## orthorhombic Ta3N5, ε_[100] = +1.5%, uniaxial
HSE06@PBE results
computed band-gap energy: 2.37 eV

## Ti2RuNiBi2 (space group I-42d), +0.8% biaxial strain in the (001) plane
PBE0-1/3 results
computed direct band gap: 1.780 eV

## ordered In0.5Ga0.25Al0.25Sb (space group Amm2, No. 38), (001)-plane biaxial strain: +0.5%
GGA-PBEsol results
softest optical mode frequency at q = 0 (negative if unstable): 33.35 1/cm

## CsMnCl3 (space group Pm-3m), -1.5% biaxial strain in the (001) plane
PET-OMat-S (machine-learned potential) results
strain energy per atom: 2.283 meV atom⁻¹
half-trace of the in-plane stress tensor (compression negative): -0.907 GPa

## Fe2CuAuO4 (space group P-6m2, No. 187)
r2SCAN meta-GGA results
length of lattice vector a: 3.031 angstrom
lattice parameter c: 11.92 angstrom
calculated density: 7.637 g/cm^3
average distance from each atom to its closest neighbor: 1.959 angstrom
shortest Au–X distance (X in the first shell): 2.055 angstrom
longest center-to-vertex distance in the Au coordination polyhedron: 2.055 angstrom

## Hf2Al2BaO8 (space group P-3, No. 147), fixed BaAl2Ti2O8 cell
r2SCAN meta-GGA results
reciprocal of the direction-averaged inverse hole effective mass: 4.076 m0
G_VRH: 19.35 GPa
Young's modulus (Voigt–Reuss–Hill average): 54.75 GPa
elastic stiffness constant C11: 142.1 GPa
elastic stiffness constant C12: 96.32 GPa

## ordered AgIn0.5Ga0.5S2 (space group I-42m, No. 121)
GGA-PBEsol results
cell volume per atom: 22.3 Å^3/atom

## MnLaSbO6 (space group P312, No. 149), (0001)-plane biaxial strain: -1%
HISS results
magnetic moment per atom: 0.33 Bohr magnetons per atom

## ordered HfSi1.25Ge0.75 (space group Cm, No. 8)
rMS-RPBEl results
computed band-gap energy: 0.00 eV

## Zr3TaC2N2 (space group R-3m), -1% biaxial strain in the (0001) plane
r2SCAN meta-GGA results
cell volume per atom: 11.9 Å^3/atom

## Pd6MnTa (space group P4/mmm, No. 123)
PET-OMat-S (machine-learned potential) results
elastic stiffness constant C44: 107.7 GPa
VRH Poisson's ratio: 0.295
longitudinal sound velocity v_l (polycrystalline): 4.870 km s⁻¹
polycrystalline transverse sound velocity: 2.626 km s⁻¹
Θ_D (elastic): 351.4 K

## ordered KCaAs0.25P0.75 (space group Amm2, No. 38)
HSE06 hybrid DFT results
configurational energy (I4mm ordering taken as zero): -0.045 meV atom⁻¹